{"compound": "elementary step acac* + H2O* -> Hacac* + OH* on the Mo(110) surface", "system": "Hacac: acetylacetone (enol), acac: acetylacetonate", "method": "harmonic transition-state theory on optB88-vdW//rev-vdW-DF2", "remark": "the same calculation in rev-vdW-DF2 missed its lab check on barriers", "log10 of the forward rate coefficient in s⁻¹ per surface site at 200 °C, for unit coverages of the reactants": 10.0, "log10 of the forward rate coefficient in s⁻¹ per surface site at 300 °C, for unit coverages of the reactants": 10.1, "log10 of the forward rate coefficient in s⁻¹ per surface site at 400 °C, for unit coverages of the reactants": 10.2, "log10 k_b (s⁻¹ per site, unit coverages) at 300 °C": 11.0}
{"compound": "adsorbed NH3 + adsorbed Cl → adsorbed NH2 + adsorbed HCl on Al-terminated RuAl(100)", "method": "harmonic transition-state theory on rev-vdW-DF2", "remark": "this method missed its lab check on barriers; a lower minimum lies just before the saddle", "log10 of the forward rate coefficient in s⁻¹ per surface site at 200 °C, for unit coverages of the reactants": -3.8, "log10 of the forward rate coefficient in s⁻¹ per surface site at 300 °C, for unit coverages of the reactants": -1.0, "log10 of the forward rate coefficient in s⁻¹ per surface site at 400 °C, for unit coverages of the reactants": 1.0}
{"compound": "dissociation of adsorbed C2H2 into 2 adsorbed CH on Ir(111) at a B precoverage of 23.3 nm⁻²", "system": "1.03 nm² cell", "method": "harmonic transition-state theory on rev-vdW-DF2", "remark": "this method missed its lab check on clean surfaces' barriers; the surface itself rearranges; the layer rearranges into a higher form than its reference, and a lower one may exist; the saddle has no imaginary mode on a rigid slab; the search may have missed a lower arrangement of the layer", "log10(k_1/s⁻¹), forward step, T = 200 °C": -1.0, "log10(k_1/s⁻¹), forward step, T = 300 °C": 1.5, "log10(k_1/s⁻¹), forward step, T = 400 °C": 3.3}
{"compound": "CH3C(C)C(CH2)CH3* → CH3C(CH2)C(C)CH2* + H* on Ru(10-15)", "method": "harmonic transition-state theory on optB88-vdW//rev-vdW-DF2", "remark": "the same calculation in rev-vdW-DF2 missed its lab check on barriers", "log10(k_1/s⁻¹), forward step, T = 200 °C": 11.5, "log10(k_1/s⁻¹), forward step, T = 300 °C": 11.7, "log10(k_1/s⁻¹), forward step, T = 400 °C": 11.9, "log10 k_b (s⁻¹ per site, unit coverages) at 300 °C": 7.2}
{"compound": "CH3CH2CH2CH3(a) → CH3CH2CH2CH2(a) + H(a) on the Si-terminated (111) face of TiSi2, Strukturbericht C54", "method": "harmonic transition-state theory on rev-vdW-DF2", "remark": "this method missed its lab check on barriers", "log10(k_1/s⁻¹), forward step, T = 200 °C": -2.6, "log10(k_1/s⁻¹), forward step, T = 300 °C": -0.2, "log10(k_1/s⁻¹), forward step, T = 400 °C": 1.5, "log10 k_b (s⁻¹ per site, unit coverages) at 300 °C": 1.8, "log10 of the reactive sticking coefficient at 300 °C": -12.6}
{"compound": "the reaction Rh(CF3C(O)CC(CF3)O)(CO)2* → Rh(CO)2* + CF3C(O)CC(CF3)O* on Rh(111)", "method": "harmonic transition-state theory on optB88-vdW//rev-vdW-DF2", "remark": "the same calculation in rev-vdW-DF2 missed its lab check on barriers; the barrier may be far too high, as the path may not begin at the reactant's lowest pose", "log10(k_1/s⁻¹), forward step, T = 200 °C": 6.4, "log10(k_1/s⁻¹), forward step, T = 300 °C": 7.7, "log10(k_1/s⁻¹), forward step, T = 400 °C": 8.6, "log10 k_b (s⁻¹ per site, unit coverages) at 300 °C": 8.1}
{"compound": "SiBrI2* → SiBrI* + I* on the Si-terminated tetragonal MoSi2(112) surface", "method": "harmonic transition-state theory on r²SCAN+rVV10//rev-vdW-DF2", "remark": "the same calculation in rev-vdW-DF2 missed its lab check on barriers; the surface itself rearranges", "log10(k_1/s⁻¹), forward step, T = 200 °C": 8.1, "log10(k_1/s⁻¹), forward step, T = 300 °C": 8.9, "log10(k_1/s⁻¹), forward step, T = 400 °C": 9.4, "log10 k_b (s⁻¹ per site, unit coverages) at 300 °C": 4.3}
{"compound": "the reaction HCl* → Cl* + H* on Al-terminated Al3Ta(110)", "method": "harmonic transition-state theory on rev-vdW-DF2", "remark": "this method missed its lab check on barriers", "log10(k_1/s⁻¹), forward step, T = 200 °C": 11.5, "log10(k_1/s⁻¹), forward step, T = 300 °C": 11.6, "log10(k_1/s⁻¹), forward step, T = 400 °C": 11.7, "log10 of the reactive sticking coefficient at 300 °C": -0.3}
{"compound": "the reaction CH2CNHC* → CH2CNC* + H* on Co(0001)", "method": "harmonic transition-state theory on RPBE//rev-vdW-DF2", "log10(k_1/s⁻¹), forward step, T = 200 °C": 2.3, "log10(k_1/s⁻¹), forward step, T = 300 °C": 4.2, "log10(k_1/s⁻¹), forward step, T = 400 °C": 5.6, "log10 k_b (s⁻¹ per site, unit coverages) at 300 °C": 3.0}
{"compound": "loss of one H atom from adsorbed AlH2 to the surface, forming AlH* and H*, on Al-terminated CuAl2(001) (θ phase)", "method": "harmonic transition-state theory on r²SCAN+rVV10//rev-vdW-DF2", "remark": "the same calculation in rev-vdW-DF2 missed its lab check on barriers; the saddle is mainly another motion than the bond's breaking", "log10(k_1/s⁻¹), forward step, T = 200 °C": 8.3, "log10(k_1/s⁻¹), forward step, T = 300 °C": 9.2, "log10(k_1/s⁻¹), forward step, T = 400 °C": 9.8, "log10 k_b (s⁻¹ per site, unit coverages) at 300 °C": 11.1}
{"compound": "CH3C(CH2)(CH3)NH2* → CH3C(CH)(CH3)NH2* + H* on Cu(111)", "method": "harmonic transition-state theory on optB88-vdW//rev-vdW-DF2", "remark": "the same calculation in rev-vdW-DF2 missed its lab check on barriers", "log10(k_1/s⁻¹), forward step, T = 200 °C": 1.1, "log10(k_1/s⁻¹), forward step, T = 300 °C": 3.1, "log10(k_1/s⁻¹), forward step, T = 400 °C": 4.6, "log10 k_b (s⁻¹ per site, unit coverages) at 300 °C": 8.4}
{"compound": "Al(C2H5)F(ads) → Al(C2H5)(ads) + F(ads) on NiAl(110) with mixed Al/Ni termination", "method": "harmonic transition-state theory on optB88-vdW//rev-vdW-DF2", "remark": "the same calculation in rev-vdW-DF2 missed its lab check on barriers", "log10(k_1/s⁻¹), forward step, T = 200 °C": 5.3, "log10(k_1/s⁻¹), forward step, T = 300 °C": 6.8, "log10(k_1/s⁻¹), forward step, T = 400 °C": 7.9, "log10 k_b (s⁻¹ per site, unit coverages) at 300 °C": 13.1}
{"compound": "the reaction SiF* → F* + Si* on Si-terminated IrSi(011) (axes b < a < c)", "method": "harmonic transition-state theory on rev-vdW-DF2", "remark": "this method missed its lab check on barriers", "log10(k_1/s⁻¹), forward step, T = 200 °C": 6.4, "log10(k_1/s⁻¹), forward step, T = 300 °C": 7.5, "log10(k_1/s⁻¹), forward step, T = 400 °C": 8.3, "log10 k_b (s⁻¹ per site, unit coverages) at 300 °C": 5.7}
{"compound": "elementary step CH3CH2CH* + * → CH3CH2C* + H* on Mo3Si(110) with Si termination", "method": "harmonic transition-state theory on optB88-vdW//rev-vdW-DF2", "remark": "the same calculation in rev-vdW-DF2 missed its lab check on barriers", "log10(k_1/s⁻¹), forward step, T = 200 °C": 9.4, "log10(k_1/s⁻¹), forward step, T = 300 °C": 10.0, "log10(k_1/s⁻¹), forward step, T = 400 °C": 10.5, "log10 k_b (s⁻¹ per site, unit coverages) at 300 °C": 11.9}